{"formula": "an O vacancy with added N near the interface of amorphous SiO2 on amorphous InGaZnO4", "case": "0.7 Å into the amorphous InGaZnO4 from interface 2", "xc": "r2SCAN", "remark": "one site in one model; one charge is only metastable; the glass itself may hold the carrier; includes a wider rearrangement of the stack; its depth differs with its charge; the same calculation in HSE06 missed its lab check", "ε(+3/+2) − E_VBM, a-InGaZnO4 [eV]": -0.36}
{"formula": "V_O complex with 2 N replacing 2 neighboring O, near the a-Al2O3/a-InGaZnO4 interface", "case": "at a depth of 5.1 Å in amorphous Al2O3 from interface 1", "xc": "TASK", "remark": "one site in one model; one charge is only metastable; the glass itself may hold the carrier; includes a wider rearrangement of the stack; the same calculation in HSE06 missed its lab check", "ε(+4/+3) − E_VBM, a-InGaZnO4 [eV]": -0.26}